First-principles data

fluorinated wurtzite ZnO(10-10), with 11.9 F per nm², surface O atom (bonded to 2 Zn, and to Ti of the adsorbate; 1.6 Å below the adsorbate-free surface's top heavy atom) beside reacted TiCl4 (split into Cl3Ti (on F, O and Zn) and Cl (on Zn)), coverage 0.75 per nm² | r2SCAN+rVV10 (remark: the surface is metastable, as it has a lower form; other products may be lower) | shortest bond length O-Zn 1.99 Å | longest bond length O-Zn 2.01 Å | bond length O-Ti (to the adsorbate) 1.80 Å